Q: What does GGA-PBE give for Rb4Br3F in Pm-3m (remark: doubtful: the cell and its end members may not have kept one structure)?
A: The formation energy referenced to the Fm-3m phases of RbF and RbBr is 83.82 meV atom⁻¹.